DFT results

Compound; Symmetry; System; Method; Remark; Result
amorphous SiO2 with 4.1 OH per nm²; -; "reaction [C6H6N]* + MoO2Cl2 → Cl* + [C6H6N]MoO2Cl at a full inhibitor layer of aniline (bound by aniline + OH* → C6H6N* + H2O; 3.4 per nm²), less one molecule per cell,, 1.45 nm² cell"; r2SCAN+rVV10; "one patch of a glass that a learned potential made; the slab has a lower form"; "r‡(Mo–N) for the reacting atoms 2.04 Å; r‡(Cl–Si) for the reacting atoms 2.14 Å; r‡(Mo–Cl) for the reacting atoms 2.96 Å; r‡(N–Si) for the reacting atoms 2.58 Å"
monoclinic IGZO; P2/m; W–O defect pair (W_In–O_i), ordered-cation model, ground-state structure for each q; r²SCAN; not checked against measurements; "defect relaxation volume in charge state +1 at EF = E_VBM 8.2 Å^3; charge-state +1 relaxation volume, Fermi level pinned to the conduction band edge 11.4 Å^3; strain derivative of the defect formation energy, dE_f/dε, for biaxial tension in the (001) plane, q = +1, EF at the VBM 47 meV/%; dE^f/dε under [100] uniaxial tension, charge state +1, EF = EV -55 meV/%"
a-HfO2 (6.7 OH/nm²); -; reaction OH* + CF3C2H4SH → C3H4F3S* + H2O, cell footprint 1.19 nm²; HSE06-D3(BJ)//r2SCAN+rVV10; "r2SCAN+rVV10 missed its lab check on barriers; one patch of a glass that a learned potential made"; "ΔE‡ (from the adsorbed state) 0.15 eV; saddle-point energy relative to the isolated reactants -0.99 eV"
reaction RuO(hfac)* → Ru(hfac)* + O* on Ru(0001); -; hfac: hexafluoroacetylacetonate; r2SCAN+rVV10//rev-vdW-DF2; the same calculation in rev-vdW-DF2 missed its lab check; forward activation barrier from the adsorbed reactant 0.41 eV
initially bare Si(100), with buckled dimers (p(2×2)), after adsorbing 13.5 Br per nm²; -; 1.18 nm² cell; HSE06//r2SCAN+rVV10; "a rebuilt layer, which a real surface needn't reach; r2SCAN+rVV10 missed its lab check on level shifts"; "valence band edge of the slab, referenced to the vacuum level -6.47 eV; E_CBM − E_vac of the slab -4.50 eV"